Simulation summary

HfO2 (space group Pca2_1), point defect K_{i} by HSE06 (remark: further charges may be stable) → emission width at 300 K (hole capture at charge 0) 0.72 eV
tungstenite (S2W) (space group P6_3/mmc), V_{S}–H_{i} by r2SCAN → binding energy (positive if they attract) (v_S(0) + H_i(+1) → v_S–H_i(+1)) 1.37 eV, binding energy (positive if they attract) (v_S(0) + H_i(0) → v_S–H_i(0)) 2.06 eV, binding energy (positive if they attract) (v_S(-1) + H_i(0) → v_S–H_i(-1)) 2.22 eV
Ba3Sr3Sb2N2 (space group P63/mmc), O on Sb's site, site 2a at 0 0 0 by HSE06 → transition level above valence band (+1/0) 0.85 eV, transition level below conduction band (+1/0) 0.50 eV
CdTe2Zn (space group I-42d), self-trapped hole by r²SCAN+rVV10 (remark: no self-trapped carrier was found) → trapping energy 0.00 eV
O6PbTi2 (010) surface (space group C2/m), O6PbTi2-terminated, with O6PbTi2 beneath by r2SCAN → filled surface states above valence top 0.15 eV, empty surface states below conduction bottom 0.41 eV, tensile surface stress averaged over directions 1.7 N/m
orthorhombic GeSe (100) surface, Ge-terminated, with Se beneath by r²SCAN+rVV10 → cleavage energy 31.2 meV/Å², tensile surface stress averaged over directions 0.0 N/m
CaBiCuS3 (space group P21/m), (100) surface, ending in Cu over S by r2SCAN → surface energy 0.45 J/m²
B4Mo2NbW (102) surface (space group Amm2), Mo-terminated, with 2 B and W beneath and, on the other side, Nb-terminated, with 2 B beneath by r2SCAN → mean surface energy 3.33 J/m², mean tensile surface stress averaged over directions 3.6 N/m